Within LDA, Hf3ZrCN3 (space group R3m) (+0.5% uniaxial strain along [0001]) is found to have a cell volume per atom of 12 A^3/atom.
Within MACE-MPA-0 (machine-learned potential), SrZn2Ge2 (space group I4/mmm) (at 1.5 GPa) is found to have a cell volume per atom of 20 A^3/atom.
AuLiTe4 (space group P2/c) was studied in PBEsol, where its volumetric mass density equals 7.213 g/cm^3, its ⟨d_NN⟩ equals 2.698 angstrom, its lattice parameter along the a axis equals 8.903 angstrom, its b lattice parameter equals 4.381 angstrom, its unit-cell edge length c equals 10.01 angstrom and its interaxial angle β in the conventional cell equals 122.6 °.
Cd3Mg4O7 (space group Imm2) (-1% uniaxial strain along [010]) was studied in LDA, where its direction-averaged hole mass m_h (harmonic mean) equals 1.303 m_e, its strain energy E_s equals 0.400 meV per atom and its σ (uniaxial, tension positive) equals -0.972 GPa.
Ti4VCrC4 (space group C2/m) was studied in LDA, where its lattice parameter along the a axis equals 14.09 angstrom, its b lattice parameter equals 2.966 angstrom, its unit-cell edge length c equals 5.126 angstrom, its volumetric mass density equals 5.352 g/cm^3, its ⟨d_NN⟩ equals 2.039 angstrom and its interaxial angle β in the conventional cell equals 97.34 °.
Bi2PbZrO6 (space group Pmm2) was studied in PBE0, where its computed smallest direct gap equals 2.811 eV.
Within r²SCAN, MgMn2Se4 (space group Fd-3m) (spins ferromagnetic) is found to have a net magnetic moment μ of 1.1 μ_B/atom.
Al3InN4 (space group Pm-3m) was studied in PET-MAD-S 1.6 (machine-learned potential), where its G_VRH equals 171.6 GPa, its Hill Young's modulus E_H equals 420.4 GPa, its elastic constant C11 equals 391.6 GPa, its elastic constant C12 equals 185.9 GPa and its elastic constant C44 equals 241.8 GPa.
InGa2B2P5 (space group I-4m2) (+1% biaxial strain in the (001) plane, other dimensions held) was studied in PBEsol, where its computed E_gap equals 0.4 eV.
Within EAM (force field), dhcp aluminium (space group P6_3/mmc) is found to have a softest optical mode frequency at q = 0 (negative if unstable) of 75.39 cm⁻¹.
K2AgCoF6 (space group Fm-3m) was studied in r²SCAN, where its N(E) within ~0.2 eV of E_F equals 0.965 states/eV per atom, its near-E_F spin polarization equals -69.36 % and its largest local spin magnetic moment μ_spin equals 3.013 μ_B.
RuCoNiSi6 (space group P3m1) was studied in vdW-DF-C09, where its N(E) within ~0.2 eV of E_F equals 0.383 states/eV per atom.